| crystal | system | method | remark | ⁶⁷Zn quadrupolar coupling constant C_Q [MHz] |
|---|---|---|---|---|
| low-density a-InGaZnO4 (ρ = 5.24 g/cm³) | Zn atom (bonded to 4 O at 1.94 to 2.07 Å), pristine, quenched model 4 | LAK on r²SCAN geometries | such values missed their lab check; a learned potential made the glass | 20.8 |